DFT results

[HSE06@PBE] AlTaO4 (space group I4_1md, #109), (110) slab, film thickness 9.2 Å: calculated band gap = 4.97 eV
[PBE0] ordered AlAs0.25Sb0.75 (space group Amm2, #38): calculated band gap = 1.92 eV
[DFT (PBEsol)] ordered Mg0.5Zn0.5Se (space group P3m1, #156), (11-20) slab, film thickness 8.2 Å: calculated band gap = 2.39 eV
[DFT-LDA] ordered NiP0.5As0.5 (space group P-6m2, #187), (11-20) slab, film thickness 8.7 Å: calculated band gap = 0.00 eV
[DFT (PBE)] corundum-type Ga2O3: calculated band gap = 2.64 eV; vs lab value: band gap = 5.1 eV (α, corundum)
[DFT (PBE)] Al3PAsSb (space group Imm2, #44), (010) slab, film thickness 8.2 Å: calculated band gap = 0.73 eV
[DFT (PBE)] TaNbO5 (space group P2_1/m, #11), (010) slab, film thickness 9.6 Å: calculated band gap = 2.06 eV
[DFT (PBE)] Pb2SnSe2Te (space group Imm2, #44), (100) slab, film thickness 8.7 Å: calculated band gap = 0.52 eV